Calculated properties

| Formula | Symmetry | System | Method | Result | experimental value |
|---|---|---|---|---|---|
| Hf<sub>6</sub>CoS<sub>2</sub> | P-62m | - | PET-OMat-S (machine-learned potential) | shear modulus (Hill average) 63.22 GPa; Young's modulus (Hill average) 163.3 GPa; elastic constant C11 196.2 GPa; elastic constant C12 74.25 GPa; elastic constant C13 110.2 GPa; elastic constant C33 201.2 GPa | - |
| BaPbSn<sub>2</sub>O<sub>6</sub> | Amm2 | +1% isotropic strain within the (001) plane | AM05 | mean electron mass 0.42 electron masses | - |
| CsRbRuCl<sub>4</sub>Br<sub>2</sub> | I-4m2 | - | MS-PBEl | density of states within about 0.2 eV of the Fermi level 0.488 states/eV per atom; spin polarisation near the Fermi level -100 %; largest spin moment on one atom 1.458 μB | - |
| RuO<sub>4</sub> | C2/c | +2% isotropic strain within the (001) plane | r2SCAN+D3(BJ) | lattice constant a 9.327 Å; lattice constant b 4.393 Å; lattice constant c 8.220 Å; density 3.656 g/cm³; mean distance to the nearest neighbour 1.689 Å; shortest distance from O to its first shell of neighbours 1.688 Å | unstrained RuO4 (monoclinic, C2/c): density = 3.29 g/cm³ (relative density) |
| Li<sub>2</sub>InAlS<sub>2</sub>TeSe | P1 | - | TPSSh | calculated smallest direct gap 2.950 eV | - |
| In<sub>5</sub>Ga<sub>2</sub>PSb<sub>6</sub> | R3m | - | r2SCAN meta-GGA | density 5.469 g/cm³; mean distance to the nearest neighbour 2.699 Å; lattice constant a 4.486 Å; lattice constant c 77.08 Å; mean distance from the P site to its 4 nearest neighbours 2.608 Å | - |
| Ba<sub>2</sub>BiTaO<sub>6</sub> | R-3 | at a pressure of 6 GPa | DFT (PBEsol) | change in volume -4.020 % | - |
| TaNb<sub>2</sub>Cr<sub>2</sub>N<sub>5</sub> | Imm2 | - | optB88-vdW | net moment 0.46 μB per atom | - |